Calculated properties

Compound  Space group  System  measured  Theory  Remark  Result
TaMn2(10-13) slab  P6_3/mmc  slab: large  -  RPBE  -  ΔE_CH3* (RPBE) 0.05 eV
Sr6CdHf(BO3)6  R-3  -  -  DD-r2SCANH with spin-orbit coupling  -  Eg^dir − Eg (DD-r2SCANH) 0.09 eV
Na2Cu5Si4O14  P-1  -  -  r2SCAN+U  -  incompressibility 65 GPa
Ca5Si3(001) slab  I4/mcm  -  -  r²SCAN  -  work function φ 3.90 eV
SrLa2Ta2N6  I4/mmm  -  -  HSE06  -  calculated Eg (direct) 0.87 eV; calculated electronic band gap Eg with SOC included 0.84 eV
Cu4ZrS4  I-42m  -  -  HSE06  -  formation energy from the elements -0.76 eV/atom
thallium(I) tellurite(102) slab  P2_1/c  -  -  r2SCAN+rVV10  -  surface formation energy 0.29 J/m2
CaMgSb2  Pnma  -  -  r2SCAN+rVV10  -  formation energy from the elements -0.78 eV/atom
Hf3Co2Zn3  Cmcm  -  -  r²SCAN  -  maximum on-site magnetic moment 1.14 Bohr magnetons; magnetization 0.00 T; magnitude of the spin polarisation of the Fermi-level density of states 0.00 %; energetic preference for ferromagnetism over the lowest-lying alternative ordering -27 meV per magnetic atom
Sr4TiN4(011) slab  P-1  -  -  r²SCAN  -  surface formation energy 0.91 J/m2
Fe7Pt  Im-3m  -  -  r²SCAN  -  mass density 9.84 g cm⁻³; formation energy ΔEcp relative to the most competing phases 9 meV atom⁻¹; atomisation energy per atom 4.91 eV/atom; electronic density of states at the Fermi level N(EF) 0.33 per eV per atom
Ca8La8Co7PdNb8O48  P1  -  -  HSE06  the magnetic order is undecided  magnetization M 0.04 μ_B/atom
In3Se2S2  C2/m  -  -  r2SCAN+rVV10  -  formation energy from the elements -0.69 eV/atom
Ga-jadeite (NaGaSi2O6)  -  -  -  r2SCAN+rVV10  -  formation energy from the elements -2.74 eV/atom
Pd5Cd2Tl  I4/mmm  point defect H_{i}  -  r²SCAN  -  H–host binding energy for a single guest atom -0.05 eV; volume change on inserting one H atom 3.1 Å^3; difference in total cell magnetic moment (with minus without one interstitial H atom) 0.00 Bohr magnetons
TaNbN  P4/nmm  -  -  r²SCAN  -  mass density 12.04 g cm⁻³; formation energy ΔEcp relative to the most competing phases 178 meV atom⁻¹; atomisation energy per atom 7.26 eV/atom; electronic density of states at the Fermi level N(EF) 0.45 per eV per atom
LiIrSn4  I4/mcm  -  -  r²SCAN  -  mass density 8.96 g cm⁻³; formation energy ΔEcp relative to the most competing phases -23 meV atom⁻¹; atomisation energy per atom 3.91 eV/atom; electronic density of states at the Fermi level N(EF) 0.20 per eV per atom
HfVMo  Imma  -  -  r²SCAN  -  formation energy from the elements -0.14 eV/atom
LiNbO3-type ZnSnO3  R3c  -  -  HSE06  -  formation energy from the elements -1.59 eV/atom
Sr2La2CoFeO8  Cmmm  -  -  r²SCAN  -  Wulff-averaged surface energy 1.09 J/m2; relative area of the most exposed facet family in the Wulff construction 34 %; particle flatness (Wulff model) 1.21; elongation of the Wulff shape 1.06; Wulff shape sphericity Ψ 0.90; formation energy of a 5 nm nanoparticle -2.673 eV/atom
Cu4CdZnSn2S8  P-42m  -  -  r²SCAN  -  mass density 4.69 g cm⁻³; formation energy ΔEcp relative to the most competing phases 10 meV atom⁻¹; atomisation energy per atom 3.56 eV/atom
Hf2SiAsTe2  P-4m2  -  -  r2SCAN+D4  -  formation energy from the elements -0.84 eV/atom
Mg3CdS4(100) slab  Pmn2_1  -  -  r²SCAN  -  surface formation energy 0.60 J/m2
cadmium polonide  F-43m  -  density 7.2 g/cm³ (sphalerite)  r²SCAN  -  mass density 6.95 g cm⁻³; formation energy ΔEcp relative to the most competing phases -209 meV atom⁻¹; atomisation energy per atom 1.99 eV/atom
Nb2Te2S  P2_1/m  -  -  r2SCAN+rVV10  -  formation energy from the elements -0.73 eV/atom
Ca2BN  Cmcm  -  -  r²SCAN  -  formation energy from the elements -0.55 eV/atom
Ag3InCl8  C2/m  -  -  r2SCAN+rVV10  the magnetic order is undecided  maximum on-site magnetic moment 0.28 Bohr magnetons; magnetization 0.08 T; magnitude of the spin polarisation of the Fermi-level density of states 99 %; energetic preference for ferromagnetism over the lowest-lying alternative ordering 0.0 meV per magnetic atom
LuAg16Ga7B8Se32(101) slab  I-4  -  -  r²SCAN  -  surface formation energy 0.39 J/m2
YCu4Rh3(SO4)8  C2/m  -  -  HSE06  -  formation energy from the elements -1.31 eV/atom
NdPdAs  P6_3/mmc  -  -  r²SCAN  4f moments left out  magnetization M 0.00 μ_B/atom
barium tetragermanate  P321  -  BaGe4O9 (hexagonal): density 5.09 g/cm³  HSE06  -  calculated Eg (direct) 5.22 eV; calculated electronic band gap Eg with SOC included 5.22 eV; mass density 5.08 g cm⁻³; formation energy ΔEcp relative to the most competing phases -44 meV atom⁻¹
Nb2H  C222  -  -  r2SCAN+rVV10  -  calculated band gap 0.00 eV